First-principles data

When Ti2MnFePt2Ga2 (P-4m2) is calculated with r2SCAN meta-GGA, the optical absorption per unit volume of a small spherical particle in water between 400 and 700 nm is 12 μm²/μm³ and the optical absorption per unit volume of a small spherical particle in water between 700 and 1350 nm is 4.6 μm²/μm³.

When ZrCuZnSn (Pmmm) is calculated with r2SCAN meta-GGA, the zirconium 4d occupation number per atom is 3.6, the occupied Zr 4d band center relative to the Fermi level is -2.13 eV, the copper 3d occupation number per atom is 9.7, the occupied Cu 3d band center relative to the Fermi level is -2.94 eV, the zinc 3d occupation number per atom is 9.9 and the occupied Zn 3d band center relative to the Fermi level is -7.46 eV.